Calculated properties

compound & space group & functional & remark & magnetization M [μB per atom] \\
\hline
La2CeYTi2O10 & Pm & r2SCAN & the magnetic order is undecided & 0.00 \\
V2W2O11 & C2/m & r²SCAN+rVV10 & - & 0.00 \\
Ir3PtSn4 & Pmna & r2SCAN & - & 0.00 \\
neodymium dioxymonocyanamide & P-3m1 & r²SCAN+D4 & 4f moments left out & 0.00 \\
Bi2ZnO4 & P42/mbc & r2SCAN & - & 0.00 \\
SrMoN2 & P63/mmc & r2SCAN & - & 0.00 \\
CrTi23O48 & Pmmm & r²SCAN+U & - & 0.00 \\
brannerite-type magnesium metavanadate & C2/m & r²SCAN+rVV10 & - & 0.00 \\
NbMnCo2 & P4/mmm & r2SCAN & - & 1.51 \\
CsPa3O2N4 & P-3m1 & r2SCAN & - & 0.00 \\
Ga8SbBr8Cl7 & P2 & rev-vdW-DF2 & - & 0.00 \\
In2VO4(AsO4) & Amm2 & B3LYP & - & 0.00 \\
Ag14CuIn6Ga7O28 & P-3 & r²SCANh & - & 0.00 \\
Ru3Pt2 & P4/nmm & r2SCAN & - & 0.00 \\
V2O5 & P41 & r²SCAN+U & - & 0.00 \\
Hf3VC3N & I4132 & r2SCAN & the magnetic order is undecided & 0.00 \\
Fe7Co11 & P4/mmm & r2SCAN & - & 2.25 \\
FeSi5(P2O7)6 & P-1 & r2SCAN & the magnetic order is undecided & 0.07 \\
V10Cd3C5 & P-3m1 & r2SCAN & - & 0.00 \\
CuBeTe2 & P-4m2 & optB86b-vdW & - & 0.00 \\
PrCo2Al & Pmma & r2SCAN & 4f moments left out; the magnetic order is undecided & 0.90 \\
layered LiCoO2 & R-3m & r²SCAN+U & - & 0.00 \\
Ca6Cu6BiSbP4 & P-6 & r²SCANh & - & 0.00 \\
LiZn2GaS4 & Pmn21 & r²SCAN+rVV10 & - & 0.00 \\